We ran r2SCAN on HSE06 geometries on the B_Ga-Fe_Ga complex in hexagonal GaN (charge -1, spin 2, about C1 symmetry, nucleus: Ga with 4 N at 1.92 to 1.96 Å, 3.18 Å from the atom with the most spin) and found that its ⁶⁹Ga quadrupolar coupling constant CQ is -7.82 MHz and its spin-up minus spin-down electron count in the atom's Voronoi cell is 0.007 electrons.